Formula, Space group, Case, Method, Remark, Result
LaAu5Ga2Sn, P4/mmm, "Ga-site Cu (Cu_Ga), substitution level 1/8", HSE12s, -, density of states within about 0.4 eV of the Fermi level 0.343 states/eV per atom
AuAg4Sn, Pm, -, DFT-PBEsol, -, density of states within about 0.4 eV of the Fermi level 0.266 states/eV per atom
Sr2MgAu3Al4, C222, -, r²SCAN+SOC, -, density of states within about 0.4 eV of the Fermi level 0.462 states/eV per atom
MgHf2Rh4Zn, R-3m, -, DFT-PBEsol, doubtful, density of states within about 0.4 eV of the Fermi level 0.283 states/eV per atom
NbCo2Al3, P4/mmm, "Cd substituting for Al (8-fold site), 1 in 12", DFT-PBEsol, -, density of states within about 0.4 eV of the Fermi level 0.527 states/eV per atom
Ti2InN MAX phase, -, "In-site Sn (Sn_In), substitution level 1/8", HSE12s, -, density of states within about 0.4 eV of the Fermi level 0.380 states/eV per atom
CaCrNiAs2, I-4m2, "Cr-site W (W_Cr), substitution level 1/5", WC, -, density of states within about 0.4 eV of the Fermi level 0.535 states/eV per atom; spin polarisation near the Fermi level 38.44 %; net spin moment of the cell 9.807 μB; largest spin moment on one atom 2.728 μB
Sr3CuSn3, P-1, "Ca substituting for Sr (14-fold site), 1 in 12", DFT-HSE06, -, density of states within about 0.4 eV of the Fermi level 0.258 states/eV per atom
lanthanum platinum borocarbide (LaPt2B2C), I4/mmm, -, DFT-r2SCAN, -, density of states within about 0.4 eV of the Fermi level 0.343 states/eV per atom
Zr7C3N4, Cm, "neutral Zr vacancy (V_Zr) (site 1 of 7), simulation box of 42 atoms", DFT-PBEsol, -, density of states within about 0.4 eV of the Fermi level 0.256 states/eV per atom
Ba2CaBiO6, R-3, -, HSE12, -, density of states within about 0.4 eV of the Fermi level 0.624 states/eV per atom
LiSnS2, R-3m, "neutral Li vacancy, 28-atom cell", rev-vdW-DF2, -, density of states within about 0.4 eV of the Fermi level 0.354 states/eV per atom
ε-FeSi-type nickel monosilicide, -, "Si-site Ga (Ga_Si), 12.5% Ga doping", DFT-r2SCAN, -, density of states within about 0.4 eV of the Fermi level 0.298 states/eV per atom
Ni, Fm-3m, "Nb substituting for Ni, 1 in 27", DFT-PBEsol, -, density of states within about 0.4 eV of the Fermi level 1.448 states/eV per atom; spin polarisation near the Fermi level -52.01 %; largest spin moment on one atom 0.615 μB
WRuO4, Cmmm, -, DFT-r2SCAN, -, density of states within about 0.4 eV of the Fermi level 0.424 states/eV per atom
La2NTe, Cccm, "neutral N self-interstitial (N_i), simulation box of 32 atoms", r²SCAN+D3(BJ)-ATM, -, density of states within about 0.4 eV of the Fermi level 0.407 states/eV per atom
Pt5Ni4Cu, P4/mmm, -, AM05, -, density of states within about 0.4 eV of the Fermi level 1.624 states/eV per atom; largest spin moment on one atom 0.000 μB
HfPdNiAl, P-3m1, "neutral Pd-on-Hf antisite, 32-atom cell", DFT (LDA), -, density of states within about 0.4 eV of the Fermi level 0.563 states/eV per atom
BaRhIrSn2, P4/nmm, -, HISS, -, density of states within about 0.4 eV of the Fermi level 0.478 states/eV per atom
A15 Nb3Pt, Pm-3n, "Ta substituting for Pt, 1 in 8", HSE03, -, density of states within about 0.4 eV of the Fermi level 0.812 states/eV per atom
CoAu2Cu3Sn6, P3m1, -, DFT-HSE06, -, density of states within about 0.4 eV of the Fermi level 0.348 states/eV per atom
Pd2AuCu9, P4/mmm, "Cu-site Cd (Cd_Cu) (site 2 of 4), substitution level 1/36", DFT-PBEsol, -, density of states within about 0.4 eV of the Fermi level 0.288 states/eV per atom
MnVSe3, Pm, -, rVV10, -, density of states within about 0.4 eV of the Fermi level 0.659 states/eV per atom; largest spin moment on one atom 3.038 μB
Sc5Pd2Au, I4/mcm, "Sc-site Zr (Zr_Sc) (12-fold site), substitution level 1/20", DFT-HSE06, -, density of states within about 0.4 eV of the Fermi level 0.732 states/eV per atom